DFT results

PET-OMat-S (machine-learned potential) run on tetragonal AuNiPtZn in P4/mmm, No. 123, superlattice with 1/1 periodicity finished: bulk modulus B_0 = 163 GPa
r²SCAN run on tetragonal Co4CuRhTi2 in P4/mmm, No. 123, superlattice with 1/1 periodicity (remark: doubtful) finished: bulk modulus B_0 = 185 GPa
PET-OMat-S (machine-learned potential) run on Fe2CoGa4 in I4/mmm finished: bulk modulus B_0 = 145 GPa
r²SCAN run on tetragonal Al2NbTi in P4/mmm, No. 123, superlattice with 3/3 periodicity finished: bulk modulus B_0 = 138 GPa